{"formula": "L21 TiCo2Sn", "case": "(110) surface, 4.2 Å film", "xc": "DFT-LDA", "density of states within about 0.2 eV of the Fermi energy [states/eV per atom]": 1.003, "largest on-site spin moment [μ_B]": 0.001}
{"formula": "tetragonal Ti2RhPtCu2Al2", "sg": "P-4m2, No. 115", "case": "Ga replacing Pt (Ga(Pt)), 1 in 4", "xc": "HSEsol", "density of states within about 0.4 eV of the Fermi energy [states/eV per atom]": 0.310}
{"formula": "Ba2Ga7Sn", "sg": "P-4m2", "case": "neutral Ga vacancy (site 3 of 5), 30-atom cell", "xc": "r²SCAN", "density of states within about 0.4 eV of the Fermi energy [states/eV per atom]": 0.296}
{"formula": "tetragonal Cs2AuBr7", "sg": "I4/mmm, No. 139", "case": "(100) surface, 8.0 Å film", "xc": "HSE", "calculated band gap Eg [eV]": 2.35}